Simulation summary

Compound, Symmetry, Case, Theory, Remark, Result
β-Si3N4(0001) with 6.0 NH2 and 6.0 NH per nm², -, "band of the symmetric N-C stretch of CH3 bonded to N (one mode per cell) at the reacting site after the step N-Hf(NH2)(NMe2)2* + NH3 → N-Hf(NH2)2(NMe2)* + HNMe2 (earlier: Hf(NMe2)4 binds at N-H and loses NMe2 as HNMe2, then NH3 replaces the grafted group's NMe2 with NH2, releasing HNMe2), 1.5 nm² cell", GGA-PBEsol, another conformer than in r2SCAN+rVV10; the product may have lower forms, mean internuclear distance r of the bonds taking part in the stretch 1.442 Å
zinc-blende CdTe, F-43m, "Os on Cd's site, net spin 2 μB at charge 0 and 3 μB at charge -1", HISS + one-dimensional multiphonon theory with HSE06 coupling, "the spin is unsure; a lower electronic state was found; such values missed their lab check badly, and real capture can be far faster", electron capture cross section by direct multiphonon emission at 300 K for the defect in charge state 0 2.8e-16 cm²